Simulation summary

* MgFeRh4Zn2 in P4/mmm: DFT-r2SCAN rigidity modulus 83.2 GPa, Young's modulus 216 GPa, Poisson's ratio ν 0.30, calculated density 9.52 g cm⁻³, hydrostatic bulk modulus 179 GPa, elastic anisotropy index Aᵁ 0.55
* CuPS4 in C2/c: r2SCAN+rVV10 rigidity modulus 7.4 GPa, Young's modulus 19.5 GPa, Poisson's ratio ν 0.31, calculated density 2.56 g cm⁻³, hydrostatic bulk modulus 11.1 GPa, elastic anisotropy index Aᵁ 20